Crystal & Case & Functional & Remark & Result \\
\hline
reaction Rh(cod)(Cp)* → Rh(cyclo[CCHCHCHCH])(cod)* + H* on Rh(211) precovered with 11.2 H per nm² & 1.78 nm² cell, cod: 1,5-cyclooctadiene & harmonic transition-state theory on optB88-vdW//rev-vdW-DF2 & the same calculation in rev-vdW-DF2 missed its lab check on clean surfaces' barriers; an adsorbate's ring lies on the surface, and has nearly left its metal; may be too fast, as any rise to the separated fragments isn't counted & lg(k$_{fwd}$/s⁻¹) at 200 °C -1.6; lg(k$_{fwd}$/s⁻¹) at 300 °C 0.9; lg(k$_{fwd}$/s⁻¹) at 400 °C 2.6 \\
Mo((CH$_{3}$)$_{3}$CN)2(N(CH$_{3}$)$_{2}$)2* → Mo((CH$_{3}$)$_{3}$CN)2(N(CH$_{3}$)$_{2}$)* + N(CH$_{3}$)$_{2}$* on Mo(321) at an O precoverage of 7.8 nm⁻² & periodic surface cell of 1.67 square nanometres & harmonic transition-state theory on rev-vdW-DF2 & this method missed its lab check on clean surfaces' barriers; the layer rearranges into a higher form than its reference, and a lower one may exist; it may split as it lands; may be too fast, as any rise to the separated fragments isn't counted & lg(k$_{fwd}$/s⁻¹) at 200 °C 7.2; lg(k$_{fwd}$/s⁻¹) at 300 °C 8.2; lg(k$_{fwd}$/s⁻¹) at 400 °C 9.0 \\
reaction Ir(EtCp)(cod)* → Ir(EtCp)* + cod* on Ir(111) precovered with 3.7 NH per nm² & 1.61 nm² cell, cod: 1,5-cyclooctadiene & harmonic transition-state theory on RPBE//rev-vdW-DF2 & the layer has a lower arrangement that the search missed; the search may have missed a lower arrangement of the layer; only an estimate, as no saddle converged; may be too fast, as any rise to the separated fragments isn't counted; DFT didn't follow the whole path; the reactant is unbound in this method, so this means little & lg(k$_{fwd}$/s⁻¹) at 200 °C -19.3; lg(k$_{fwd}$/s⁻¹) at 300 °C -13.6; lg(k$_{fwd}$/s⁻¹) at 400 °C -9.6 \\
CH$_{3}$CH$_{2}$OH* → CH$_{3}$CHOH* + H* on Ru(0001) precovered with 2.9 CH$_{2}$CHCH$_{2}$/nm² & periodic surface cell of 1.02 square nanometres & harmonic transition-state theory on r2SCAN+rVV10//rev-vdW-DF2 & the same calculation in rev-vdW-DF2 missed its lab check on clean surfaces' barriers & lg(k$_{fwd}$/s⁻¹) at 200 °C 4.6; lg(k$_{fwd}$/s⁻¹) at 300 °C 5.9; lg(k$_{fwd}$/s⁻¹) at 400 °C 6.9; 300 °C reverse rate constant per site at unit coverages, log10(k/s⁻¹) 2.8 \\